Simulation summary

compound & space group & case & theory & remark & defect formation enthalpy ΔH$_f$ [eV] \\
\hline
Sc$_5$ZrP$_6$ & C2/m & Sc$_{P}^{0}$ (site 2 of 2), 36-site supercell, all Δμ = 0 relative to the elemental phases & DFT-HSE06 & doubtful: it includes the strain energy of another functional's geometry & 6.04 \\
CaLa$_2$CSn & P4/mmm & La$_{i}^{0}$, 30-site supercell, all Δμ = 0 relative to the elemental phases & DFT-r2SCAN & - & 3.75 \\
Al$_2$Ge$_2$O$_7$ & P2$_1$/m & V$_{O}^{0}$ (site 5 of 5), 44-site supercell, all Δμ = 0 relative to the elemental phases & DFT-HSE06 & - & 3.99 \\
Sc4Sn3 & I-43d & neutral Sc vacancy, 28-atom cell, Sn-rich & DFT-PBEsol & - & 1.39 \\
ScFe4Al8 & I4/mmm & neutral Sc-on-Fe antisite, 26-atom cell, from the pure elements & DFT (LDA) & doubtful: it includes the strain energy of another functional's geometry & 1.36 \\
MnFe$_2$PtNi$_2$ & P4mm & V$_{Fe}^{0}$ (next to 4 Fe, 4 Ni and 4 Pt), 54-site supercell, all Δμ = 0 relative to the elemental phases & MACE-MPA-0 (machine-learned potential) & not the ground state & 1.38 \\
Ba$_2$AgCu & P$\bar{1}$ & V$_{Ag}^{0}$, 32-site supercell, all Δμ = 0 relative to the elemental phases & DFT-PBEsol & - & 0.74 \\
Na2AgSbBr6 & R3 & neutral Na interstitial, 30-atom cell, from the pure elements & DFT (LDA) & doubtful: it includes the strain energy of another functional's geometry & -1.01 \\